Calculated properties

According to r2SCAN+rVV10, Tl2HgCl2F2 (I4/mmm, tetragonal) has a formation enthalpy of -1.44 eV/atom.
According to DFT-r2SCAN, Ca2MgPd4As3 (P-4m2, tetragonal) has a formation enthalpy of -0.83 eV/atom.
According to DFT-r2SCAN, Zr2Mo (C2/m, monoclinic) has a formation enthalpy of 0.04 eV/atom.
At the r2SCAN+rVV10 level, Cs2SrPbCl6 (Fm-3m, cubic) shows a formation enthalpy of -2.24 eV/atom.